First-principles data

According to HSE, Ti4MoWC4 (Pm, No. 6) has a density of electronic states g(E) within roughly 0.4 eV on either side of the Fermi level of 0.196 states/eV per atom and a maximum zone-centre vibrational frequency of the computational cell of 735.3 cm-1.
At the HSE level, InGa3P3Sb (P3m1, No. 156) (pressure: 2 GPa) shows a V/N of 23.1 Å³/atom.
At the MACE-MPA-0 (machine-learned potential) level, Fe2CoMn2Ni (P4mm, No. 99) shows a single-crystal elastic constant C44 of 142.6 GPa, a polycrystalline Poisson's ratio ν (Hill average) of 0.240, a polycrystalline longitudinal elastic wave velocity v_l of 5.946 km s⁻¹, a transverse sound velocity v_t of the polycrystalline aggregate of 3.479 km s⁻¹ and a θ_D^el of 517.5 K.
According to r2SCAN+rVV10, Cs2NaLiMn2Te4 (C222) (remark: not the ground state) has a hole conductivity effective mass (directional harmonic mean) of 0.539 m_0, a maximum site-projected spin moment of 4.590 μ_B and an E_mix (ref. CsLiMnTe2 and CsNaMnTe2, both I-4m2) of -2.949 meV/atom.
At the HSE06+D3(BJ) level, Pt3SO5 (R3) shows a V/N of 12.5 Å³/atom.
According to DFT-LDA, Mg2Cd2Zn2Te5S (C2, No. 5) has an electron effective mass of 0.10 m_0.
At the r²SCAN level, PtAu2 (C2/m) (+2.4% uniaxial strain along [100], other dimensions held) shows a mean nearest-neighbour distance of 2.857 Å, a shortest bond length from Au to its first coordination sphere of 2.865 Å and a maximum distance from Au to its first-shell neighbors of 2.950 Å.
According to PET-OMat-S (machine-learned potential), Cs2NaGaBr6 (Fm-3m, No. 225) has a ΔE_f of -1.49 eV per atom.
At the AM05 level, stannite copper manganese tin sulfide shows a V/N of 19.9 Å³/atom.
At the BEEF-vdW level, Cd3SnTe4 (R-3m, No. 166) shows a computed VBM–CBM gap of 0.00 eV.
At the r2SCAN+rVV10 level, AuRh (P-6m2, No. 187) (in the unit cell of IrRh) (remark: doubtful) shows an avg. Fermi velocity v_F of 3.703 10⁵ m/s.
According to r²SCAN, HfNi2Si2 (I4/mmm) has a density of electronic states g(E) within roughly 0.2 eV on either side of the Fermi level of 0.495 states/eV per atom, an unscreened plasma energy averaged over polarisation directions of 5.502 eV, an intraband plasma frequency ω_p (E ∥ ab) of 4.776 eV, a Drude ħω_p (c-axis component) of 6.722 eV, an orientation-averaged ρλ product of 9.724 10⁻¹⁶ Ω m² and a product of resistivity and electron mean free path in the ab plane of 11.91 10⁻¹⁶ Ω m².
According to MACE-MPA-0 (machine-learned potential), BaLiSn (P6_3/mmc, No. 194) has a V/N of 33.9 Å³/atom.
According to BEEF-vdW, TiCoSi (P4/nmm, No. 129) has a single-crystal elastic constant C33 of 337.1 GPa, a single-crystal elastic constant C44 of 77.63 GPa, a polycrystalline Poisson's ratio ν (Hill average) of 0.274, a polycrystalline longitudinal elastic wave velocity v_l of 7.224 km s⁻¹, a transverse sound velocity v_t of the polycrystalline aggregate of 4.033 km s⁻¹ and a θ_D^el of 563.5 K.
At the AM05 level, MgHgO2 (C2/c, No. 15) shows a V/N of 13.0 Å³/atom.
At the PET-OMat-S (machine-learned potential) level, CsCo2P2 (I4/mmm, No. 139) (uniaxial strain ∥ [001]: +1.6%) shows a frequency of the lowest Γ-point optical mode (negative values denote imaginary frequencies) of 60.64 cm-1.